ferromagnetic Ni(111) slab with one B-for-Ni substitution 2.0 Å below the surface by rev-vdW-DF2 => vertical position of B above the clean surface's outermost atoms -1.62 Å, off-site displacement of B 0.60 Å, d_min(B–Ni) 2.07 Å, B Bader charge -0.01 e, change in slab magnetic moment -2.4 μB, maximum atomic displacement d_max in the host 0.32 Å
B absorbed interstitially beneath the Si/Ti mixed-terminated (131) surface of C54-type TiSi2, axes a < b < c, 1.4 B atoms/nm², most stable site up to 2.15 Å deep by rev-vdW-DF2 => vertical position of B above the clean surface's outermost atoms -1.01 Å, d_min(B–Si) 2.07 Å, d_min(B–Ti) 2.40 Å, B Bader charge -1.57 e